DFT results

Q: What does DFT-r2SCAN give for amorphous Ti45B32Ta23 (remark: a learned potential made the glass)?
A: The Kubo-Greenwood dc resistivity at room temperature is 194 μΩ-cm.

Task: estimate the DFT-r2SCAN result for amorphous Mo₀.₇₂Al₀.₂₈ (remark: a learned potential made the glass; some cells are partly ordered).
Answer: Kubo-Greenwood dc resistivity at room temperature 145 μΩ-cm

Task: estimate the DFT-r2SCAN result for amorphous Mg₀.₇Cu₀.₂₄Ag₀.₀₆ (remark: a learned potential made the glass).
Answer: Kubo-Greenwood dc resistivity at room temperature 68.1 μΩ-cm

Task: estimate the DFT-r2SCAN result for amorphous Ta₀.₆₇N₀.₃₃ (remark: a learned potential made the glass; some cells are partly ordered).
Answer: Kubo-Greenwood dc resistivity at room temperature 222 μΩ-cm

Q: What does DFT-r2SCAN give for amorphous Mo₀.₆₈Ni₀.₁₈P₀.₁₄ (remark: a learned potential made the glass)?
A: The Kubo-Greenwood dc resistivity at room temperature is 139 μΩ-cm.

Q: What does DFT-r2SCAN give for amorphous Ti–Zr (50 at.% Ti and 50 at.% Zr) (remark: a learned potential made the glass)?
A: The Kubo-Greenwood dc resistivity at room temperature is 162 μΩ-cm.

Q: What does DFT-r2SCAN give for amorphous Mo₀.₅₁W₀.₄₉ (remark: a learned potential made the glass; some cells are partly ordered)?
A: The Kubo-Greenwood dc resistivity at room temperature is 115 μΩ-cm.

Task: estimate the DFT-r2SCAN result for amorphous Ta50Cu50 (remark: a learned potential made the glass; some cells are partly ordered).
Answer: Kubo-Greenwood dc resistivity at room temperature 155 μΩ-cm

Q: What does DFT-r2SCAN give for amorphous W–B–N (50 at.% W, 40 at.% B and 10 at.% N) (remark: a learned potential made the glass)?
A: The Kubo-Greenwood dc resistivity at room temperature is 197 μΩ-cm.

Q: What does DFT-r2SCAN give for amorphous Ta₀.₆₅Ir₀.₂₁Si₀.₁₄ (remark: a learned potential made the glass)?
A: The Kubo-Greenwood dc resistivity at room temperature is 186 μΩ-cm.

Q: What does DFT-r2SCAN give for amorphous W68Al14B12Zr6 (remark: a learned potential made the glass)?
A: The Kubo-Greenwood dc resistivity at room temperature is 178 μΩ-cm.

Task: estimate the DFT-r2SCAN result for amorphous Ta39Ti29B24Nb8 (remark: a learned potential made the glass).
Answer: Kubo-Greenwood dc resistivity at room temperature 175 μΩ-cm

Q: What does DFT-r2SCAN give for amorphous W₀.₆₇Si₀.₃₃ (remark: a learned potential made the glass)?
A: The Kubo-Greenwood dc resistivity at room temperature is 184 μΩ-cm.

Q: What does DFT-r2SCAN give for amorphous W–Ir–Ta (50 at.% W, 40 at.% Ir and 10 at.% Ta) (remark: a learned potential made the glass)?
A: The Kubo-Greenwood dc resistivity at room temperature is 164 μΩ-cm.

Q: What does DFT-r2SCAN give for amorphous Ti₀.₂₈Mg₀.₂₃Cu₀.₂₁N₀.₂₈ (remark: a learned potential made the glass; the alloy has partly unmixed; some cells are partly ordered)?
A: The Kubo-Greenwood dc resistivity at room temperature is 255 μΩ-cm.

Task: estimate the DFT-r2SCAN result for amorphous Zr₀.₅₆Ir₀.₁₄Si₀.₀₅B₀.₂₅ (remark: a learned potential made the glass).
Answer: Kubo-Greenwood dc resistivity at room temperature 208 μΩ-cm

Task: estimate the DFT-r2SCAN result for amorphous W₀.₄₅Al₀.₂₅Hf₀.₁₅Si₀.₁₅ (remark: a learned potential made the glass; some cells are partly ordered).
Answer: Kubo-Greenwood dc resistivity at room temperature 203 μΩ-cm

Task: estimate the DFT-r2SCAN result for amorphous Zr62Ti38 (remark: a learned potential made the glass; some cells are partly ordered).
Answer: Kubo-Greenwood dc resistivity at room temperature 161 μΩ-cm

Task: estimate the DFT-r2SCAN result for amorphous W₀.₆₂Si₀.₃₈ (remark: a learned potential made the glass).
Answer: Kubo-Greenwood dc resistivity at room temperature 195 μΩ-cm

Task: estimate the DFT-r2SCAN result for amorphous W₀.₄₁Al₀.₁₃Ir₀.₁₃N₀.₃₃ (remark: a learned potential made the glass).
Answer: Kubo-Greenwood dc resistivity at room temperature 343 μΩ-cm

Task: estimate the DFT-r2SCAN result for amorphous Zr₀.₆₇N₀.₃₃ (remark: a learned potential made the glass; some cells are partly ordered).
Answer: Kubo-Greenwood dc resistivity at room temperature 237 μΩ-cm

Q: What does DFT-r2SCAN give for amorphous W₀.₅₅Mo₀.₄N₀.₀₅ (remark: a learned potential made the glass; some cells are partly ordered)?
A: The Kubo-Greenwood dc resistivity at room temperature is 132 μΩ-cm.

Q: What does DFT-r2SCAN give for amorphous Zr₀.₆₁Si₀.₃₉ (remark: a learned potential made the glass)?
A: The Kubo-Greenwood dc resistivity at room temperature is 214 μΩ-cm.

Task: estimate the DFT-r2SCAN result for amorphous Ni₀.₅₁Ta₀.₄₉ (remark: a learned potential made the glass).
Answer: Kubo-Greenwood dc resistivity at room temperature 159 μΩ-cm